{"compound": "RuRh2Al3", "space_group": "P4/mmm", "system": "on the lattice of RuCo2Al3", "method": "r²SCAN", "average DOS within approximately ±0.2 eV of the Fermi level [states/eV per atom]": 0.225, "unscreened plasma energy averaged over polarisation directions [eV]": 5.357, "Drude ħω_p (ab-plane component) [eV]": 5.521, "ħω_p,c [eV]": 5.012, "ρ_0λ averaged over transport directions [10⁻¹⁶ Ω m²]": 14.41, "in-plane ρλ product [10⁻¹⁶ Ω m²]": 12.97}
{"compound": "WNi₂", "space_group": "No. 63", "method": "r²SCAN", "average DOS within approximately ±0.2 eV of the Fermi level [states/eV per atom]": 0.414, "unscreened plasma energy averaged over polarisation directions [eV]": 3.346, "ρ_0λ averaged over transport directions [10⁻¹⁶ Ω m²]": 16.82}
{"compound": "Y₂CuAu", "space_group": "No. 225", "method": "GGA-PBEsol", "average DOS within approximately ±0.2 eV of the Fermi level [states/eV per atom]": 0.589, "⟨v_F⟩ [10⁵ m/s]": 4.709, "unscreened plasma energy averaged over polarisation directions [eV]": 4.373, "ρ_0λ averaged over transport directions [10⁻¹⁶ Ω m²]": 14.59}
{"compound": "Ta₂V₃", "space_group": "No. 69", "method": "r2SCAN+SOC", "average DOS within approximately ±0.2 eV of the Fermi level [states/eV per atom]": 1.326}